Simulation summary

* H/Si(100)-(2×1) at 1 ML coverage (one H on each dimerized Si), band of the Si-H stretch of SiH bonded to three Si (2 modes per cell) at the reacting site before the step Si-H* + HfI4 → Si-HfI3* + HI, 1.2 nm² supercell: r2SCAN+rVV10 mean harmonic wavenumber weighted by IR intensity 2156 cm⁻¹, anharmonic vibrational frequency in the Morse approximation 2075 cm⁻¹, vibrational wavenumber in the harmonic approximation with hydrogen exchanged for deuterium 1551 cm⁻¹